Computed values

With B2GP-PLYP-D3(BJ)//ωB97X-D3(BJ), we obtain for the gas-phase ion-pair formation e⁻ + HfCl2(OMe) → HfCl(OMe)⁺ + Cl⁻ + e⁻ (remark: not checked against measurements) a 0 K thermochemical threshold energy of 8.41 eV. With CCSD(T)//ωB97X-D3(BJ), we obtain for electron-impact ion-pair formation from gas-phase NiCl2(PH3) producing NiCl2⁻ and PH3⁺ (remark: not checked against measurements) a 0 K thermochemical threshold energy of 7.57 eV. Calculations on electron-impact ion-pair formation from gas-phase HfOBr2 giving HfOBr⁺ and Br⁻ with CCSD(T)//ωB97X-D3(BJ) (remark: not checked against measurements) yield a 0 K thermochemical threshold energy of 8.63 eV. With B2GP-PLYP-D3(BJ)//ωB97X-D3(BJ), we obtain for the gas-phase dissociative electron attachment e⁻ + IrF2Cl2 → IrF2Cl⁻ + Cl (remark: not checked against measurements; a ground state's spin is unsure) a 0 K thermochemical threshold energy of -0.57 eV. Calculations on the gas-phase dissociative electron attachment e⁻ + FeCl2(CO)4 → FeCl2(CO)3⁻ + CO with PBE0-D3(BJ)//ωB97X-D3(BJ) (remark: not checked against measurements) yield a 0 K thermochemical threshold energy of -2.12 eV. Calculations on the gas-phase dissociative ionization e⁻ + SiEt(OMe)2 → SiEt(OMe)⁺ + OCH3 + 2 e⁻ with ωB97M-V//ωB97X-D3(BJ) (remark: not checked against measurements) yield a 0 K thermochemical threshold energy of 10.93 eV. Calculations on electron-impact ion-pair formation from gas-phase WI2 giving WI⁺ and I⁻ with PBE0-D3(BJ)//ωB97X-D3(BJ) (remark: not checked against measurements) yield a 0 K thermochemical threshold energy of 7.85 eV. Calculations on the gas-phase dissociative ionization e⁻ + Rh(hfac)(C2H4) → Rh(hfac)⁺ + C2H4 + 2 e⁻ (hfac: hexafluoroacetylacetonato) with r2SCAN-D4//ωB97X-D3(BJ) (remark: not checked against measurements) yield a 0 K thermochemical threshold energy of 9.93 eV. With B2GP-PLYP-D3(BJ)//ωB97X-D3(BJ), we obtain for electron-impact ion-pair formation from gas-phase IrH(PF3)3 giving Ir(PF3)3⁺ and H⁻ (remark: not checked against measurements) a 0 K thermochemical threshold energy of 10.42 eV. With ωB97M-V//ωB97X-D3(BJ), we obtain for the gas-phase dissociative ionization e⁻ + Ge(CH2Ph)Cl3 → Ge(CH2Ph)Cl2 + Cl⁺ + 2 e⁻ (remark: not checked against measurements) a 0 K thermochemical threshold energy of 16.96 eV. Calculations on the gas-phase DEA reaction GeI3 + e⁻ → GeI2 + I⁻ with B2GP-PLYP-D3(BJ)//ωB97X-D3(BJ) (remark: not checked against measurements) yield a 0 K thermochemical threshold energy of -1.80 eV. With B2GP-PLYP-D3(BJ)//ωB97X-D3(BJ), we obtain for the gas-phase dissociative electron attachment e⁻ + SiCl3(NMe2) → SiCl3⁻ + NMe2 (remark: not checked against measurements) a 0 K thermochemical threshold energy of 1.31 eV. Calculations on NH2⁻ formation from TiCl(NH2)2 by gas-phase DEA with loss of neutral TiCl(NH2) with B2GP-PLYP-D3(BJ)//ωB97X-D3(BJ) (remark: not checked against measurements) yield a 0 K thermochemical threshold energy of 3.38 eV. Calculations on the gas-phase ion-pair formation e⁻ + GeMe(NH2)2 → GeMe(NH2)⁺ + NH2⁻ + e⁻ with PBE0-D3(BJ)//ωB97X-D3(BJ) (remark: not checked against measurements) yield a 0 K thermochemical threshold energy of 9.44 eV. Calculations on the gas-phase dissociative electron attachment e⁻ + Si(NMe2)2(NEtMe) → Si(NMe2)2 + NEtMe⁻ with PBE0-D3(BJ)//ωB97X-D3(BJ) (remark: not checked against measurements) yield a 0 K thermochemical threshold energy of 1.52 eV. Calculations on the gas-phase DEA channel WF2(OH) + e⁻ → WF2⁻ + OH with CCSD(T)//ωB97X-D3(BJ) (remark: not checked against measurements; a ground state's spin is unsure) yield a 0 K thermochemical threshold energy of 3.22 eV.